bare Cu(111) surface, ordered monolayer of the phosphonic acid C6H6F9O3P (R-PO(OH)2 → RPO3H* + ½ H2, R = 1H,1H,2H,2H-perfluorohexyl), molecules packed at 3.64 per nm², 2 to a cell by BEEF-vdW on rev-vdW-DF2 geometries (remark: this kind of calculation missed its lab check; such changes were mostly too negative) -> change in work function on coating 0.61 eV
bare Mo(110), ordered monolayer of the phosphonic acid C6H7O3P (R-PO(OH)2 → RPO3* + H2, R = phenyl), 4.09 molecules per nm², 2 per cell by r2SCAN+rVV10 on rev-vdW-DF2 geometries (remark: this kind of calculation missed its lab check; such changes were mostly too negative) -> change in work function on coating -1.70 eV
bare W(110) surface, ordered monolayer of the phosphonic acid C12H11O3P (R-PO(OH)2 → RPO3H* + ½ H2, R = biphenyl-4-yl), molecules packed at 4.04 per nm², 2 to a cell by optB88-vdW on rev-vdW-DF2 geometries (remark: this kind of calculation missed its lab check; such changes were mostly too negative; noisy by about 0.05 eV) -> change in work function on coating -2.74 eV
pristine α-Al2O3(0001), ordered monolayer of the thiol C11H24S (R-SH → RS* + H*, R = undecyl, H* on a surface anion), molecules packed at 2.56 per nm², 1 to a cell by rev-vdW-DF2 (remark: this kind of calculation missed its lab check; such changes were mostly too negative) -> change in work function on coating (the step in the vacuum level, with no band bending) 0.21 eV
bare monoclinic HfO2(-111), ordered monolayer of the thiol C6HF5S (R-SH → RS* + H*, R = pentafluorophenyl, H* on a surface anion), 2.29 molecules per nm², 1 per cell by r2SCAN+rVV10 on rev-vdW-DF2 geometries (remark: this kind of calculation missed its lab check; such changes were mostly too negative) -> change in work function on coating (the step in the vacuum level, with no band bending) 0.21 eV